monoclinic CuIn₃Na₄S₁₂Sc₂Zr [P2/m] by r²SCAN -> r2SCAN-calculated ε_inf 6.24
monoclinic BeCu₂S₂Se₂Si [Pc] by r²SCAN -> r2SCAN-calculated ε_inf 7.04
Li4Bi3SbSe8 [R-3m] by r²SCAN -> r2SCAN-calculated ε_inf 10.94
Mg3BN3 [P63/mmc] by r²SCAN -> r2SCAN-calculated ε_inf 3.83
SrMgCdP2 [P21/m] by r²SCAN -> r2SCAN-calculated ε_inf 8.04
kyawthuite (BiO₄Sb) by r²SCAN -> r2SCAN-calculated ε_inf 5.00
monoclinic AgBaS₂SeY [P2₁/m] by r²SCAN -> r2SCAN-calculated ε_inf 5.90
K2Zn3H8 [Pc] by r²SCAN -> r2SCAN-calculated ε_inf 3.20
trigonal Li₂O₆PbZn₃ [P31m] by r²SCAN -> r2SCAN-calculated ε_inf 4.66
LiCaYMgS4 [P2/m] by r²SCAN -> r2SCAN-calculated ε_inf 5.07
monoclinic CaCu₂O₄Zr [P2/c] by r²SCAN -> r2SCAN-calculated ε_inf 4.84
triclinic Mo₂O₃₅V₂W₈ [P-1] by r²SCAN -> r2SCAN-calculated ε_inf 5.30